First-principles data

- YNbP₂ (space group R3̄m, #166): DFT (LDA) calculated band gap 0.00 eV
- TaCoRh (space group C2/m, #12), -0.5% biaxial strain in the (001) plane: DFT-HSE06 calculated band gap 0.00 eV
- spinel CdIn₂O₄: rev-vdW-DF2 calculated band gap 0.81 eV
- CrSnO2 (space group P63/mmc): DFT-HSE06 calculated band gap 0.00 eV
- SbH (space group P2₁/m, #11): HSE06+D3(BJ) calculated band gap 0.00 eV
- Cd4Se3Te (space group Pmmm): optB88-vdW calculated band gap 0.00 eV
- IrPd5As (space group P4/mmm): optB88-vdW calculated band gap 0.00 eV
- Al₇P₄Sb₂As (space group P1, #1): DD-r2SCANH calculated band gap 2.12 eV
- La₃NiAl₅ (space group P6̄2m, #189): DFT-HSE06 calculated band gap 0.00 eV
- SrAcInO₄ (space group I4mm, #107): DD-RSH-CAM calculated band gap 5.33 eV
- gamma′-GaSe (space group R3̄m, #166), -1.5% biaxial strain in the (0001) plane: rev-vdW-DF2 calculated band gap 0.87 eV [observed: unstrained GaSe (phase not stated): band gap 2.05 eV (298 K)]
- BaCaAu2As2 (space group C2/m): DFT-HSE06 calculated band gap 0.00 eV
- NaCl-type CdSe, -2% biaxial strain in the (001) plane: DFT-PBEsol calculated band gap 0.00 eV [observed: unstrained CdSe (phase not stated): band gap 1.73 eV (bulk macrocrystals)]
- Ga₃NPBi (space group P1, #1): DFT-HSE06 calculated band gap 0.00 eV
- Rh2O3(II)-type Al₂O₃: DD-r2SCANH calculated band gap 9.45 eV [observed: Al2O3 (hR10, R-3c): band gap 8.7 eV (ceramic, >99% purity)]
- BAl₂InN₃P (space group Amm2, #38): DFT-HSE06 calculated band gap 1.09 eV